First-principles data

| Compound | Symmetry | Case | Theory | Remark | Result | measured |
|---|---|---|---|---|---|---|
| wurtzite GaN with Be on 25% of the cation sites and Hf on 25% of the cation sites | - | stress-free, one quasi-random Ga24Be12Hf12N48 cell | HSE06 | not checked against measurements | cell length a 3.236 angstrom; cell length c 4.984 angstrom | - |
| a-InGaZnO (In:Ga:Zn = 5:1:6) | - | Zn atom (bonded to 4 O; 3.59 Å from the defect) at an O vacancy holding one H (charge +1; as H on metal; the missing O was bonded to 1 In, 1 Ga and 1 Zn; nearest metals Ga at 1.8 Å, In at 2.0 Å, Zn at 2.8 Å, In at 3.4 Å and Zn at 3.7 Å) | LAK on r2SCAN geometries | such values missed their lab check; a learned potential made the glass; the sign means little, as η is near 1 | C_Q (e²qQ/h) of ⁶⁷Zn 18.6 MHz | - |
| gas-phase dissociation SnMe2I → SnMeI + CH3 | - | - | PBE0-D3(BJ)//ωB97X-D3(BJ) | not checked against measurements | BDE at 0 K 1.42 eV | - |
| single Cl-for-O substitution in an amorphous oxide with cation composition In:Ga:Zn = 1:2:1 | - | O site, d(O–Ga) = 1.95, 1.98 Å, d(O–Zn) = 2.03 Å and d(O–In) = 2.16 Å in the defect-free cell | DD-PBE0 | a learned potential made the glass; not checked against measurements; one site in one model | transition level (1+/1-) below Ec -0.10 eV | - |
| clean RuAl(110) surface | - | C atom (in CO; bonded to O, and to 2 Ru of the surface) of reacted tricarbonyl(2,3-dimethylbutadiene)ruthenium (split into C8H10O2Ru (on Al and Ru) and CO (on Ru)), adsorbed at a surface density of 1.00 × 10¹⁴ per cm² | r2SCAN on r2SCAN+rVV10 geometries | other products may be lower | Bader charge on C in the ground state 0.54 e; C Bader charge (core-hole state, incl. hole charge) -0.13 e; core-hole-induced increase in the adsorbate's Bader electron count (overestimates CT) 1.12 | - |
| metallic rhodium (Rh) | Fm-3m, no. 225 | bound vacancy–helium pair | r2SCAN | not checked against measurements | log₁₀(N_vac/N_host) for a trapped He fraction of 0.5 at T = 100 °C -47.6; log₁₀(N_vac/N_host) for a trapped He fraction of 0.5 at T = 400 °C -26.1; log₁₀(N_vac/N_host) for a trapped He fraction of 0.5 at T = 800 °C -16.0 | - |
| wurtzite GaN with Ca on 25% of the cation sites and Ti on 25% of the cation sites | - | stress-free, one quasi-random Ga24Ca12Ti12N48 cell, single domain | r2SCAN+rVV10 | not checked against measurements | C11 229 GPa; C12 126 GPa; C13 112 GPa; C33 193 GPa; C44 64 GPa | - |
| S-substituted GaAs (F-43m, 1.56% S occupancy on the As site, 3.4×10²⁰ cm⁻³) | - | periodic neutral impurities, r2SCAN lattice of the undoped host, spin-orbit coupling neglected | TASK on r2SCAN geometries | not checked against measurements | L-valley offset from the conduction band edge in the undoped material 0.338 eV; dopant-induced change in the L-valley offset from the conduction band edge 0.062 eV | - |
| hafnium zirconate (HfZrO4) | Cmmm, no. 65 | B substitutional on Zr, atoms exchanged with reservoirs of the pure elements | rev-vdW-DF2 with HSE06 band edges | not checked against measurements | ΔHf (EF = E_VBM + Eg/2) 5.58 eV; preferred defect charge q with the electron chemical potential at mid-gap -1 e | - |
| amorphous SiO2 with 4.1 OH groups/nm² | - | O atom (in a molecule with no bond to the surface; bonded to C; one of 3 alike) of intact adsorbed tricarbonyl(1,3-cyclohexadiene)ruthenium, adsorbed at a surface density of 0.69 × 10¹⁴ per cm² | r2SCAN on r2SCAN+rVV10 geometries | one small patch, and a learned potential made the glass; the surface is metastable, as it has a lower form | Bader charge on O in the ground state -1.16 e; O Bader charge (core-hole state, incl. hole charge) -0.69 e; core-hole-induced increase in the adsorbate's Bader electron count (overestimates CT) 0.05; difference between the highest and lowest initial-state O 1s shifts of like atoms 0.35 eV | - |
| CCHC/Al3Ti(110) (Al-terminated) | - | - | RPBE//rev-vdW-DF2 | the same calculation in rev-vdW-DF2 missed its lab check | formation energy referenced to gas-phase CH4 and H2 5.06 eV | - |
| carbon (C) | Fd-3m, no. 227 | N in an interstitial position, charge 0, spin 1/2, about C2v symmetry, nucleus: C with 4 C at 1.50 to 1.55 Å, 2.22 Å from the atom with the most spin, mean of 4 alike | HSE06 | - | smallest-magnitude principal value of the ¹³C hyperfine tensor 33.8 MHz; A(¹³C) principal value (second largest in magnitude) 34.4 MHz; ¹³C hyperfine principal value Azz (largest in magnitude) 45.3 MHz; core-polarization contribution to the ¹³C isotropic hyperfine coupling constant -2.69 MHz | - |
| amorphous InGaZnO4 generated with a cooling rate of 3 K/ps | - | Ga atom (neighbours O at 1.83, 1.85 and 1.90 Å; nearest metal Ga at 3.12 Å; 1.83 Å from the defect) with the most spin in its sphere at an O vacancy (charge +1; the missing O was bonded to 1 Ga and 3 Zn; nearest metals Ga at 1.8 Å, Zn at 2.1 Å, Zn at 2.9 Å, Zn at 3.1 Å and Ga at 3.3 Å) | LAK on r2SCAN geometries | not checked against measurements; a learned potential made the glass; it may ionize in a larger cell; the isotropic part lacks core polarization; this form is never the stable one in HSE06 | ⁶⁹Ga isotropic hyperfine coupling constant 2329 MHz; smallest-magnitude principal value of the ⁶⁹Ga hyperfine tensor 2252 MHz; intermediate-magnitude ⁶⁹Ga A-tensor principal component 2254 MHz; ⁶⁹Ga hyperfine coupling Azz (largest-magnitude principal value) 2482 MHz | - |
| bare Mo(110) | - | full inhibitor layer of CF3C2H4SH (bound by CF3C2H4SH → C3H4SF3* + ½ H2), 1.54 nm² cell, 5.9 molecules per nm² | optB88-vdW//r2SCAN+rVV10 | r2SCAN+rVV10 missed its lab check on layers' densities and losses; its electronic state is in doubt | mean energy of reaction per molecule -2.43 eV; reaction energy of putting back the most weakly held molecule -2.09 eV | - |
| gaseous Si(nPr)Cl2 | - | name: dichloro(propyl)silicon | B2GP-PLYP-D3(BJ)//ωB97X-D3(BJ) | not checked against measurements | ionization energy without geometry relaxation 8.17 eV; ionization energy (adiabatic) 7.00 eV; VEA 1.22 eV; VDE (anion) 2.85 eV | - |
| niobium(IV) carbide (NbC) | Fm-3m, no. 225 | H bound to the C vacancy, H in 6-fold Nb coordination | r2SCAN+rVV10 on rescaled r2SCAN geometries | not checked against measurements | binding energy Eb between the vacancy and the H interstitial (zero-point vibrations omitted, positive if binding is favourable) 2.02 eV; Eb(H–vacancy) for interstitial H (positive = bound, incl. r²SCAN ZPE) 2.19 eV | - |
| S substituting for Mo at the metastable form of the coincidence interface of tetragonal MoSi2(110) with O-terminated α-quartz SiO2(0001) | - | solute occupying an Mo site 0.4 Å from the interface plane, one per 1.59 nm², surface cells matched 9:7, rotated by 19°, SiO2 strained 4.4% and 4% | r2SCAN | not checked against measurements; an idealized interface, with no sites tried inside the SiO2; the partner has distorted; the clean interface may be only metastable; the host has moments that may be an artifact; the solute relaxes over 1 Å off that site | impurity segregation energy with respect to a substitutional lattice site in bulk MoSi2 (negative if bound) -6.80 eV | - |
| rutile tin(IV) oxide | - | N substitutional on O, charge state q = 0, spin S = 1/2, defect density 1×10²⁰ cm⁻³ | PBEsol (partly with r2SCAN force constants) + T-matrix and Boltzmann transport | the same calculation in r2SCAN missed its lab check; leaves out scattering by the defect's spin or reorientation | average rate of phonon scattering by defects at 1.5 THz 0.24 ns⁻¹; average rate of phonon scattering by defects at 2 THz 1.1 ns⁻¹; average rate of phonon scattering by defects at 3 THz 8.0 ns⁻¹; average rate of phonon scattering by defects at 4 THz 7.1 ns⁻¹; average rate of phonon scattering by defects at 6 THz 11 ns⁻¹; average rate of phonon scattering by defects at 8 THz 29 ns⁻¹ | - |
| BN | F-43m | Ni on B's site, in the growth that favours it most, with chemical potentials relative to the elements of 0 eV for Ni and -1.6 eV for B | r2SCAN with HSE06 band edges | a lower state may be missing; not converged with the cell's size; the defect may not keep this charge in a larger cell; an unsure finite-size correction; not checked against measurements | E_form at the VBM (q = +3) 5.10 eV | - |
| ZrO2:Si (6.25 cat%) in the monoclinic P21/c phase | - | Zr30Si2O64 SQS supercell, one configuration, matched to the polar phase's (001) plane at +2% biaxial strain, own lowest-energy orientation | r2SCAN+rVV10 | - | CN_eff(Si) 4.4; mean bond length of silicon atoms 1.719 angstrom; CN_eff(Zr) 6.4; mean bond length of zirconium atoms 2.133 angstrom; CN_eff(O) 3.0; mean bond length of oxygen atoms 2.084 angstrom | - |
| an extra K atom in amorphous Al2O3 | - | charge +1, Fermi level at mid-gap, mean over cells' lowest sites | r2SCAN+rVV10 on r2SCAN geometries | not checked against measurements; a learned potential made the glass; the glass settled further in some cells | solution energy referenced to bulk K -1.48 eV; solution energy referenced to the isolated K atom -2.39 eV | - |
| a-InGaZnO (In:Ga:Zn = 1:3:6) | - | O atom (bonded to 2 Ga and 1 Zn; 2.74 Å from the defect) at an O vacancy (charge 0; the missing O was bonded to 1 Ga and 3 Zn; nearest metals Ga at 1.6 Å, Zn at 1.6 Å, Zn at 1.9 Å, Zn at 2.5 Å and Zn at 3.3 Å) | r2SCAN | not checked against measurements; a learned potential made the glass; with the core hole its sign may differ | O 1s binding energy shift in the initial-state approximation, relative to the O mean in the pristine film -0.26 eV; initial-state contribution to the O 1s binding energy shift, referenced to the same atom with no defect present -0.07 eV | - |
| dissociation of Al(CH3CH(CH2)CH3)I2* into Al(CH3CH(CH2)CH3)I* and I* on Al-terminated Al3Ta(110) | - | - | optB88-vdW//rev-vdW-DF2 | the same calculation in rev-vdW-DF2 missed its lab check | activation energy from the adsorbed reactant 0.27 eV; saddle-point energy with respect to the gaseous reactant -2.07 eV | - |
| a-InGaZnO (In:Ga:Zn = 10:1:1) | - | O atom (bonded to 3 In and 1 Ga; 3.52 Å from the defect) at an O vacancy (charge +2; the missing O was bonded to 3 In and 1 Zn; nearest metals Zn at 2.1 Å, In at 2.2 Å, In at 2.3 Å, In at 2.3 Å and Ga at 3.4 Å) | LAK on r2SCAN geometries | such values missed their lab check; a learned potential made the glass | ¹⁷O quadrupole coupling constant (C_Q) -2.62 MHz | - |
| gas-phase dissociative ionization e⁻ + CuCl(vtms) → CuCl + SiMe3(vinyl)⁺ + 2 e⁻ | - | vtms: vinyltrimethylsilane | ωB97M-V//ωB97X-D3(BJ) | not checked against measurements | thermochemical threshold at 0 K 10.83 eV | - |
| CH3CH adsorbate on Al-terminated γ-TiAl (110) | - | - | RPBE//rev-vdW-DF2 | the same calculation in rev-vdW-DF2 missed its lab check | formation energy referenced to gas-phase CH4 and H2 2.09 eV | - |
| SiF3CH3 on the Si-terminated C49-TiSi2(021) surface (a < c < b) | - | - | detailed balance with unit sticking on optB88-vdW//rev-vdW-DF2 | the same calculation in rev-vdW-DF2 missed its lab check on binding energies | log10(kd/s⁻¹) for desorption at 200 °C 12.1; log10(kd/s⁻¹) for desorption at 300 °C 12.6; log10(kd/s⁻¹) for desorption at 400 °C 12.9 | - |
| H3O⁺-assisted Si–N bond scission by HF in water at a corner SiF-NH unit of the silicon nitride cage cluster Si4(NH)6 with its remaining corners capped by H | - | reactants plus 3 explicit H2O, preformed etchant complex conc. 1 M, associative mechanism, alt. to lowest path found | LC-ωPBE-D3(BJ)/SMD//B3LYP-D4 | this method missed its lab check; ωB97M-V's Si-N barriers are far below those from measured etch rates | Gibbs energy of activation at 25 °C taken as the largest increase from the reactants or any preceding minimum 23.8 kJ/mol | - |
| gas-phase reaction NbOCl3 → NbCl3 + O | - | - | r2SCAN-D4//PBE0-D3(BJ) | not checked against measurements | reaction enthalpy at 298 K 747.9 kJ/mol | - |
| rock salt baria | Fm-3m, no. 225 | - | G0W0@PBEsol on r2SCAN+rVV10 geometries | not checked against measurements | calculated VBM–CBM gap 3.67 eV | band gap 4.2 eV (single crystal) |
| clean (0001) facet of Co | - | reaction Hf(NMe2)4 → C8H23HfN4* + H* (by C-H scission; Hf(NMe2)4 = tetrakis(dimethylamido)hafnium) at a full inhibitor layer of acetylacetone (enol) (bound by Hacac → C5H7O2* + ½ H2; 2.7 per nm²), lateral cell area: 1.47 nm² | r2SCAN+rVV10 | not checked against measurements; a product has no bond to the surface, and might desorb; the inhibitors move aside, over an unknown barrier | reaction energy to the adsorbed products, relative to the separated reactants 0.41 eV | - |
| OH adsorbed on Ir(111) already carrying 5.8 O adatoms per square nanometre | - | simulation cell of 1.03 nm² in the surface plane | rev-vdW-DF2 | - | shortest O-Ir distance (adsorbate O, surface Ir) 1.96 angstrom; oxygen–hydrogen bond length in the adsorbate 0.98 angstrom | - |